DFT results

Al4P3Sb (Cm), +3.6% shear strain between [010] and [001]; LAK (remark: doubtful); harmonic average of the effective mass of holes over crystal directions: 0.312 m_0